{"formula": "GeHfTi2", "sg": "Cmcm, no. 63", "xc": "GGA-PBEsol", "calculated VBM–CBM gap [eV]": 0.00}
{"formula": "(101)-oriented CNSn2Zr4 surface", "sg": "Pmma, no. 51", "xc": "r²SCAN", "surface formation energy [J m-2]": 1.58}